Simulation summary

Formula, Symmetry, Case, Method, Remark, Result
gas-phase dissociative electron attachment e⁻ + Ta(O)Me2 → TaMe2 + O⁻, -, -, PBE0-D3(BJ)//ωB97X-D3(BJ), not checked against measurements, thermodynamic energy threshold E_thr at 0 K 6.83 eV
a 5-atom Zn cluster on bare α-Al2O3(0001), -, lowest flat-lying form, r²SCAN+rVV10, the flat form isn't level, shortest Zn-Zn distance in the cluster 2.48 angstrom; shortest distance to a surface O atom 2.09 angstrom; Q_Bader of the cluster 0.24 e; net Hirshfeld spin moment of the cluster 0.0 Bohr magnetons; adhesion energy relative to the free cluster frozen in its supported geometry (positive = bound) 3.96 eV
GaSb (gallium antimonide), "F4̄3m, no. 216", "Shockley partial with its Burgers vector at 90° to the dislocation line, Burgers vector 1/6⟨112⟩, line along ⟨110⟩, glide plane (111), core structure: glide set, with the single-period reconstruction, dipole array with cores 21 Å apart", r²SCAN, not checked against measurements, "elastic energy prefactor Kb²/(4π) of the dislocation line 0.142 eV/Å; excess volume per unit length, mean of the Ga and Sb cores -0.1 Å³/Å"
"a-InGaZnO₄ (low density, 4.75 g/cc)", -, "O atom (bonded to 2 In and 1 Zn; 3.11 Å from the defect) at an O vacancy (charge 0; the missing O was bonded to 2 In and 1 Ga; nearest metals In at 1.7 Å, Ga at 1.7 Å, In at 1.8 Å, Zn at 3.4 Å and In at 3.8 Å)", r²SCAN, not checked against measurements; a learned potential made the glass; with the core hole its sign may differ, "ΔEB(O 1s, initial state) with respect to the pristine-film O average -0.26 eV; defect-induced initial-state shift in the O 1s binding energy of the same atom 0.03 eV"
aqueous [Ta(O₂)₂(OH)(H₂O)₃] complex, -, "dodecahedral, singlet, ligand bound by 4 O; ligand, in any protonation state: peroxide", ωB97M-V/SMD//B3LYP-D4 with 12 explicit outer waters, -, total charge on the outer waters from IAO population analysis 0.15 e
"a-SiCN:H (39 at.% H, Si₃₆N₂₂C₂₈H₅₄)", -, "reaction Si-C + H2 → Si-H + H-C of one molecule with one Si-C bond, at one 1.85 Å bond picked as typical, with the attacked Si bonded to 1 H, 1 N and 2 C, and the leaving C to 1 H and 3 Si at angles of 106°, 110° and 116° to the bond, at the transition state", r²SCAN+rVV10, the glass is a bond-switching model; other bonds change too, "imaginary wavenumber ν̃‡ with the spectator glass atoms fixed 529 cm-1; internuclear distance r between the attacked silicon and the leaving carbon 2.21 angstrom; Si(attacked)–H(attacking, from the molecule) distance 1.61 angstrom; distance between the attacking H of the molecule and the transferred H 1.27 angstrom; distance between the leaving C and the transferred H 1.24 angstrom"
H interstitial in amorphous In-Ga-Zn-O (In:Ga:Zn = 4:1:1), -, "q = +1, hydroxyl site: O coordinated by Zn (2.05 Å), In (2.16 Å), In (2.16 Å), next O 1.57 Å away from H", r²SCAN, a learned potential made the glass; this method's wavenumbers just missed their lab check, harmonic O–H stretch wavenumber 2745 cm-1; bond length d(O-H) 1.015 angstrom; net Bader charge of H 0.61 e
an interstitial O2 molecule in amorphous In-Ga-Zn oxide (In:Ga:Zn = 2:1:1), -, "at a site beside a void where it rests at charge 0 as a triplet O2 molecule, with O bonded to Zn at 2.43 Å, and O bonded to no metal", HISS, "a learned potential made the glass; not checked against measurements, and a related check on crystals missed; one site in one model", charge-state transition level (0/−2) under the CBM 0.87 eV; charge-state transition level (0/−1) under the CBM 0.55 eV; charge-state transition level (−1/−2) under the CBM 1.19 eV
clean Si-Co-Si trilayer-terminated CoSi₂(111), -, "surface Si atom (bonded to 3 Co and 3 Si, and to Cl of the adsorbate; 0.1 Å below the adsorbate-free surface's top heavy atom) beside reacted SiMe2Cl2 (split into C2H6ClSi (on Co) and Cl (on Co and Si)), 0.91 nm⁻² coverage", r²SCAN+rVV10, other products may be lower, shortest Si–Co bond length 2.21 angstrom; longest Si–Co bond 2.35 angstrom; shortest Si–Si bond 2.54 angstrom; upper end of the Si–Si bond-length range 2.60 angstrom; Si–Cl(ads) bond length 2.17 angstrom
SiClF(ads) → SiCl(ads) + F(ads) on Si-terminated tetragonal WSi₂(112), -, -, RPBE//rev-vdW-DF2, not checked against measurements, ΔEr (each adsorbed species calculated separately) -0.30 eV
wurtzite ZnO, P63mc, "Cu on Zn's site next to a vacancy of O, in its lowest form at each charge", HSE, it may have changed its form; not checked against measurements, ε(+1/-1) − E_VBM at -2% biaxial (001) strain 1.787 eV
amorphous In-Ga-Zn oxide (In:Ga:Zn = 5:1:6), -, "In atom (neighbours O at 2.07, 2.15, 2.17, 2.20, 2.28 and 2.30 Å; nearest metal Zn at 2.90 Å; 3.91 Å from the defect) at interstitial H (charge 0; as H on metal; nearest metals Zn at 1.6 Å, Zn at 1.8 Å, Zn at 2.4 Å, Zn at 3.2 Å and Zn at 3.3 Å)", r²SCAN, a learned potential made the glass; the structure isn't a minimum in HSE06; this method's Ga and In couplings were 30 to 70% too small in two measured radicals; the isotropic part lacks core polarization; this form is never the stable one in HSE06, ¹¹⁵In hyperfine tensor average (Axx + Ayy + Azz)/3 -39.9 MHz; principal hyperfine parameter Aii of ¹¹⁵In (smallest in magnitude) -39.5 MHz; intermediate-magnitude principal value of the ¹¹⁵In hyperfine tensor -39.9 MHz; principal ¹¹⁵In hyperfine coupling constant of greatest magnitude -40.3 MHz
polar orthorhombic (Pca21) ZrO2 with Ba on 6.25% of the cation sites and W on 6.25% of the cation sites, -, "stress-free, one quasi-random Zr28Ba2W2O64 cell", LDA, not checked against measurements, mean electronic dielectric constant 5.62
CH₃CNHCH₃(a) → CH₃CNHCH₂(a) + H(a) on the Ir(111) facet, -, -, harmonic transition-state theory on rev-vdW-DF2, this method missed its lab check on barriers, "decadic logarithm of the forward rate coefficient in s⁻¹ at 200 °C 5.0; decadic logarithm of the forward rate coefficient in s⁻¹ at 300 °C 6.5; decadic logarithm of the forward rate coefficient in s⁻¹ at 400 °C 7.6; log10 kb (s⁻¹ per site, unit coverages) at 300 °C 3.9"
gaseous RhCl(OH), -, name: chloro(hydroxo)rhodium, PBE0-D3(BJ)//ωB97X-D3(BJ), "the doublet is spin-contaminated, so the true gap may differ much", Eel(doublet) − Eel(quartet) 0.30 eV
"Mo native oxide, modeled as a-MoO₃ with 4.1 OH/nm²", -, "reaction MoCl5 → MoCl4* + Cl* at a full inhibitor layer of 3-hexyne (bound by hexyne + H* → C6H11*; 2.7 per nm²), less one molecule per cell,, 1.46 nm² of surface per supercell", r²SCAN+rVV10, one patch of a glass that a learned potential made, smaller reactive Mo-O separation at the transition state 1.75 angstrom; reacting Mo-O distance at the transition state (longer of two) 2.12 angstrom; smaller reactive Cl-Mo separation at the transition state 2.39 angstrom; reacting Cl-Mo distance at the transition state (longer of two) 3.15 angstrom
bare C54-TiSi2(001), -, "HfCl4 adsorbed on a full inhibitor layer of acetylacetone (enol) (bound by Hacac → C5H7O2* + H*; 2.6 per nm²), 1.57 nm² cell", optB88-vdW//r²SCAN+rVV10, not checked against measurements; the slab has a lower form, "molecular adsorption energy, E(surface + molecule) − E(surface) − E(molecule) -0.54 eV"
interstitial In in a bond-switching model of normal-density amorphous SiO₂, -, "for q = 0, averaged over cells with only the lowest-energy site of each counted", r²SCAN, the glass is a bond-switching model, q_Bader(In) 0.17 e; total magnetization 1 Bohr magnetons
rhenium substituting for molybdenum next to one hydrogen adatom in free-standing monolayer 2H-MoSe₂, -, -, HSE, the same atoms are lower as another defect; not checked against measurements, "pair binding energy (neutral pair from neutral constituents, isolated defects minus complex) 0.70 eV"
"substrate-free Hf₀.₅Zr₀.₅O₂ film 8 cation layers thick, cut parallel to the (112) plane of the tetragonal P42/nmc crystal", -, "indices based on a 3.6 × 3.6 × 5.2 Å unit cell, layered Hf/Zr ordering, bare surfaces", r²SCAN+rVV10, "not checked against measurements; the film left that phase as it relaxed, and what it became depends on the search", "interlayer spacing between cation layers 1 and 2 (numbered from the surface, averaged over both faces) 1.302 angstrom; interlayer spacing between cation layers 2 and 3 (numbered from the surface, averaged over both faces) 2.224 angstrom; interlayer spacing between cation layers 3 and 4 (numbered from the surface, averaged over both faces) 1.489 angstrom; interlayer spacing between cation layers 4 and 5 (numbered from the surface, averaged over both faces) 2.128 angstrom"
first intermediate in the aqueous cleavage of the Si-O bond of SiF3-OSO2OH (a cluster model of SiO2 in sulfuric acid) by H3PO4, -, "3 further explicit waters, etchant at 1 mol/L, associative path; at this point: adduct", B3LYP-D4/C-PCM, -, interatomic distance r(Si-O) for the bond to the departing group 1.845 angstrom
aqueous reaction between the HF₂⁻ anion and Si(SiH₃)₂(OH)-H (a cluster analogue of silicon) that breaks the Si–H bond, -, "3 extra explicit H2O, [etchant] = 1 M, associative pathway", PBE0-D3(BJ)/SMD//B3LYP-D4, this method missed its lab check; the change with temperature is unreliable, log10 of the pseudo-first-order Eyring rate constant per bond in s⁻¹ at 80 °C and 1 mol/L etchant 2.7
hcp Co, P63/mmc, W on Co's site, RPBE, this method missed its lab check, "defect relaxation volume 3.7 Å^3; rate of change of formation energy with (001) in-plane biaxial tensile strain -78 meV/%; slope of defect formation energy vs. axial tensile strain, uniaxial stress in the [100] direction -22 meV/%"
Re on W's site beside O on Se's site in free-standing monolayer 2H-WSe2, -, -, HSE, "such sites, shapes and spins missed their lab check", "net atomic charge of Re from Bader analysis, charge state -1 0.81 e; distance from O to the nearest W atom, charge state q = -1 2.04 angstrom; net atomic charge of O from Bader analysis, charge state -1 -1.11 e"
gaseous RhCl, -, name: rhodium monochloride, ωB97M-V//ωB97X-D3(BJ), spin-contaminated, E(anion//anion) − E(anion//neutral) -0.01 eV
"fluorinated rutile GeO2(110), with 5.6 terminal F and 5.6 bridging F per nm²", -, "band of the Ge-F stretch of F bonded to Ge (6 modes per cell), computational cell 1.1 nm² in area", GGA-PBEsol, such values missed their lab check in r2SCAN+rVV10, harmonic vibrational frequency (intensity-weighted average) 719 cm-1
zero-bias MIM junction of FE Hf₀.₅Zr₀.₅O₂(001) (Pca2_1) with Mo(110) on both sides, -, "8 cation planes thick, ordered alloy, bcc Mo strained to fit the film, abrupt single-domain model, polarization counted from cubic fluorite, with 1 O removed for each outermost cation at its top interface, polarized toward the top interface", TASK on r²SCAN+rVV10 geometries, not checked against measurements, normal component of the electric field within the film (negative if directed against the polarisation) -6.9 MV/cm
Mo ad-cluster of 6 atoms on Cu(100), -, "lowest-lying isomer found, unreacted with the support", r²SCAN+rVV10, this method missed its lab check; rests on an intact structure that is metastable against reacting with the surface; the program warned about an electronic state, dissociation energy for loss of one atom as an isolated adatom 2.60 eV
a-SiO₂ with an OH site density of 4.1 sites/nm², -, "reaction C5H9O2* + H2O → tBuCOOH + OH* at a full inhibitor layer of pivalic acid (bound by tBuCOOH + OH* → C5H9O2* + H2O; 2.8 per nm²), 10 Pa gas pressure, 1.45 nm² cell", transition-state theory on HSE06-D3(BJ)//r²SCAN+rVV10, r2SCAN+rVV10 missed its lab check on layers' densities and losses; one patch of a glass that a learned potential made; the slab has a lower form, kB T² d ln k_des/dT for the gaseous product at 250 °C 0.57 eV; common logarithm of k_des in s⁻¹ for the volatile product at 250 °C 11.2
"an extra Ag atom in hydrogenated amorphous silicon, with 10% H", -, "charge 0, mean over cells", r²SCAN, a learned potential made the glass; charge or spin leaves the guest in some cells, "M_tot at the migration IS 1 Bohr magnetons; first-neighbor distance of Ag at the starting point of the migration path 2.32 angstrom; deformation energy of the glass, initial site of the hop 0.47 eV"
Ta, Im-3m, "interstitial H, most stable site, H next to 4 Ta, H taken from H2 gas", PBEsol on rescaled r²SCAN geometries, -, solution energy E_sol excluding zero-point energy -0.51 eV; solution energy E_sol with r²SCAN ZPE -0.40 eV
regular In-O bond near the a-HfO₂/a-InGaZn₄O₇ interface, -, "0.7 Å into the amorphous InGaZn4O7 from interface 2, total charge 0, reaction: among the atoms of In-O + HF, a step that breaks Ga-F, Zn-O, Zn-O, Zn-O, O-Hf, Hf-O, Hf-O and O-H and forms Zn-F, Zn-O, Zn-O, O-Hf, O-Hf, Hf-O, Hf-O and O-H", RPBE, one path at one site in one model; an end point may not be fully relaxed; may include a change elsewhere in the stack; not checked against measurements, initial-state energy relative to the isolated neutral site and gas-phase HF -0.25 eV; formation energy of the final state from the neutral site and gas-phase HF 0.07 eV